| formula | symmetry | functional | remark | electron effective mass [mₑ] |
|---|---|---|---|---|
| Ag1 Al1 S1 Te1 | No. 9 | rev-vdW-DF2 | - | 0.15 |
| Cl4 Cs2 I2 Sn1 | No. 139 | DFT (r2SCAN) | - | 0.45 |
| Cd5ZnS4Te2 | Cm | DFT (PBEsol) | - | 0.09 |
| Ge1 K2 Mg3 P4 | No. 21 | DFT (PBEsol) | - | 0.40 |
| Ga1 Sb1 Te3 | No. 11 | r²SCAN+D3(BJ) | - | 0.13 |
| Ga1 Na1 S1 Te1 | No. 9 | hybrid DFT (HSE06) | - | 0.26 |
| Mg3CdZn4Te8 | P3m1 | DFT (PBEsol) | - | 0.10 |
| Cd1 Mg1 S1 Se1 | No. 8 | DFT (PBEsol) | - | 0.16 |
| Li2 Sc1 Se4 Y1 | No. 10 | DFT (PBEsol) | doubtful | 0.48 |
| Al2 In3 P5 | No. 119 | mBEEF | - | 0.19 |
| Fr1 In1 Se2 | No. 166 | hybrid DFT (HSE06) | - | 0.14 |
| Br2 I2 In1 K1 Rb2 | No. 10 | mTASK | doubtful | 0.80 |